{"compound": "bare Si(001) slab with the (2×1) reconstruction", "system": "band of the Si-H stretch of SiH3 bonded to Sn (one mode per cell) at the reacting site after the step SiH4(g) → SiH3* + H* (at the two atoms of one dimer (bare Si and bare Sn)), 2.4 nm² cell", "method": "rev-vdW-DF2", "remark": "the product may have lower forms", "harmonic normal-mode frequency [cm-1]": 2149}
{"compound": "α-cristobalite SiO₂(101) surface with 4.9 NH₂/nm²", "system": "gain peak (mostly the bend of NH bonded to two Si) in the infrared difference spectrum (after less before, reacting groups only, field normal to the surface, 20 cm-1 line width) of the step N-H* + SiMe3(NMe2) → N-SiMe3* + HNMe2, 1.6 nm² cell", "method": "r²SCAN+rVV10", "remark": "such values missed their lab check in r2SCAN+rVV10; one of several forms of this termination; the product may have lower forms", "harmonic normal-mode frequency [cm-1]": 1219}
{"compound": "β-N₄Si₃", "system": "boron replacing silicon, charge 0, Cs symmetry, local vibrational mode: the 2nd highest of 2, in a phonon gap", "method": "PBEsol at r²SCAN's lattice", "remark": "its lab check passed, but had no case like this", "harmonic mode frequency ω (84-site supercell, Brillouin zone sampled at one point) [cm-1]": 811}
{"compound": "monoclinic HfO₂", "system": "nitrogen in an interstitial position complexed with hydrogen in an interstitial position, charge +2, C1 symmetry, local vibrational mode: the highest of 4, mainly a stretch of N-H", "method": "HSE06 at r²SCAN's lattice", "remark": "the structure may be metastable in r2SCAN", "mode frequency (harmonic) [cm-1]": 3317}